DFT results

## gas-phase formation of PtCl2(CO)2 and CH4 from Pt(CH3)Cl(CO)2 and HCl by protonolysis
ωB97X-D3(BJ) results
distance between the newly bonded Pt and Cl atoms in the first product: 2.28 Å
Mayer bond index for the Pt-Cl bond formed in the first product: 0.81
charge on Pt in the first product from Hirshfeld population analysis: 0.33 e
H-C bond length in the second product (bond formed by the reaction): 1.10 Å
Mayer's bond order for the new hydrogen-carbon bond in the second-listed product: 1.00

## gas-phase formation of Pt(OOH)Cl(CO)2 and HCl from PtCl2(CO)2 and H2O2 by protonolysis
ωB97X-D3(BJ) results
Pt–Cl bond distance (reacting bond, first reactant): 2.28 Å
MBO(Pt–Cl) for the reacting bond in the first reactant: 0.81
Hirshfeld atomic charge on platinum in reactant 1: 0.33 e
H–O bond length (reacting bond, second reactant): 0.97 Å
H–O Mayer bond order in the second reactant (reacting bond): 0.98

## the gas-phase ligand exchange PtCl2(CO)2 + Al(C2H5)3 → Pt(C2H5)Cl(CO)2 + Al(C2H5)2Cl
ωB97X-D3(BJ) results
Pt–Cl bond distance (reacting bond, first reactant): 2.28 Å
MBO(Pt–Cl) for the reacting bond in the first reactant: 0.81
Hirshfeld atomic charge on platinum in reactant 1: 0.33 e
Al–C bond length (reacting bond, second reactant): 1.96 Å
Al–C Mayer bond order in the second reactant (reacting bond): 1.03
Hirshfeld partial charge on the Al atom of the second reactant: 0.57 e